Calculated properties

4H-silicon carbide in P63mc, W_Si, quasi-cubic Si site, spin moment 0 μB in charge state +2 and 1 μB in charge state +1 by HISS (remark: such values missed their lab check) -> E_rel (q = +2, from the q = +1 geometry) 0.38 eV, Huang–Rhys S of the final charge state +2 after a vertical transition at the geometry of charge state +1 4.8, effective vibrational quantum ħΩ at charge +2 along the generalized coordinate Q between charge states +2 and +1 70 meV, E_rel (q = +1, from the q = +2 geometry) 0.37 eV, Huang–Rhys S of the final charge state +1 after a vertical transition at the geometry of charge state +2 4.8, effective vibrational quantum ħΩ at charge +1 along the generalized coordinate Q between charge states +2 and +1 69 meV
amorphous In-Ga-Zn oxide (In:Ga:Zn = 2:1:1), O atom (bonded to 1 In, 1 Ga and 1 Zn at 1.86 to 2.14 Å), defect-free, quenched sample 2 by LAK on r2SCAN geometries (remark: such values missed their lab check; a learned potential made the glass) -> ¹⁷O quadrupolar coupling constant C_Q 3.91 MHz
Ta(NtBu)(NEt2)3 adsorbed on Mo(110), with half a layer of O in threefold hollows (2×1), associative (non-dissociative) adsorption at 0.55 nm⁻² by vdW-DF2 (remark: not checked against measurements) -> electronic adsorption energy ΔE_ads, exothermic negative -0.87 eV
the gas-phase dissociation OsOF⁺ → OsO + F⁺ by ωB97M-V//ωB97X-D3(BJ) (remark: not checked against measurements; a ground state's spin is unsure; spin-contaminated; lacks the spin-orbit correction) -> D(0 K) 13.43 eV
dititanium nitride in P42/mnm, vacancy-mediated Ru diffusion, Ti-site species + V_Ti pair, chemical-potential range cut off by elemental precipitation or spontaneous vacancies, stability against other compounds not imposed by RPBE on r2SCAN geometries (remark: the same calculation in r2SCAN missed its lab check; diffusion in real samples may be far faster) -> Q with thermal equilibrium vacancies (Ti-rich limit) 5.62 eV, Q with thermal equilibrium vacancies (N-rich limit) 3.85 eV
decomposition of adsorbed Al(N(CH3)2)I2 to surface-bound Al(N(CH3)2)I and one I adatom on the Al-terminated (110) surface of Al3Ti by harmonic transition-state theory on RPBE//rev-vdW-DF2 -> decadic logarithm of the forward rate coefficient in s⁻¹ at 200 °C 11.9, decadic logarithm of the forward rate coefficient in s⁻¹ at 300 °C 12.0, decadic logarithm of the forward rate coefficient in s⁻¹ at 400 °C 12.1, log10 of the reverse reaction rate per site in s⁻¹ at unit coverages and 300 °C 10.4, log₁₀ of the surface reaction probability per collision from the gas phase at 300 °C 0.0
SiO2 (amorphous), reaction Si-O + HCl → Si-Cl + H-O of one molecule with one Si-O bond, single 1.62 Å bond picked for low TS energy, attacked Si 4-fold coordinated by O, leaving O 2-fold coordinated by Si, bond angle at that O 128° by transition-state theory on r2SCAN+rVV10 (remark: not checked against measurements; a learned potential made the glass; the highest of 2 saddles; rough, as the saddle's unstable mode wasn't resolved; a higher saddle may lie on the way; no tunnelling or back reaction) -> base-10 logarithm of the ZPE-inclusive rate prefactor in s⁻¹ at 900 °C 10.3
step in which adsorbed CHCHCHCHCO and adsorbed O react to give adsorbed CCHCHCHCO and adsorbed OH on Rh(111) by optB88-vdW//rev-vdW-DF2 (remark: not checked against measurements) -> reaction energy with each species adsorbed separately 0.34 eV
gas-phase reaction HfCpCl3 + cyclo[NHSiH2NHSiH2] → Hf(NHSiH2NHSiH2(cyclo[CHCHCHCHCH]))Cl3, second reactant: a molecular model of a silazane ring of two Si; surface modeled: silicon nitride by ωB97X-D3(BJ) (remark: a structure keeps a stray imaginary mode) -> r(Si-N) for the reacting bond of reactant 2 1.73 Å, Mayer bond order of the reacting Si-N bond in the second reactant 1.05, q(Si) (Hirshfeld, reacting atom of reactant 2) 0.42 e
amorphous In-Zn-O with In:Zn = 1:3, O atom (bonded to 1 In and 3 Zn at 1.95 to 2.09 Å), defect-free, melt-quenched sample 2 by HSE06 on r2SCAN geometries (remark: such values missed their lab check; a learned potential made the glass) -> ¹⁷O quadrupolar coupling constant C_Q -1.93 MHz
disilicon dinitride oxide in Cmc21, F_O, q = -1 by r2SCAN (remark: such values missed their lab check) -> initial-state shift in N 1s core-electron binding energy (ΔCEBE) from its perfect-crystal value, for a single atom 2.4 Å from the defect center -0.97 eV, initial-state shift in N 1s core-electron binding energy (ΔCEBE) from its perfect-crystal value, for a single atom 2.5 Å from the defect center -0.90 eV, initial-state shift in N 1s core-electron binding energy (ΔCEBE) from its perfect-crystal value, for a single atom 2.6 Å from the defect center -0.57 eV, initial-state shift in N 1s core-electron binding energy (ΔCEBE) from its perfect-crystal value, for a single atom 2.8 Å from the defect center -0.60 eV, initial-state shift in N 1s core-electron binding energy (ΔCEBE) from its perfect-crystal value, for a single atom 3.1 Å from the defect center -1.08 eV, initial-state shift in N 1s core-electron binding energy (ΔCEBE) from its perfect-crystal value, for a single atom 3.3 Å from the defect center -0.68 eV
amorphous mixed oxide of indium, gallium and zinc in the atomic proportions 5:1:3, O atom (bonded to 3 In and 1 Zn; 3.94 Å from the defect) at an O vacancy holding one H (charge +1; as H on metal; the missing O was bonded to 3 In and 1 Zn; nearest metals In at 2.0 Å, In at 2.2 Å, Zn at 2.2 Å, In at 2.7 Å and In at 3.5 Å) by LAK on r2SCAN geometries (remark: such values missed their lab check; a learned potential made the glass) -> ¹⁷O quadrupolar coupling constant C_Q 1.89 MHz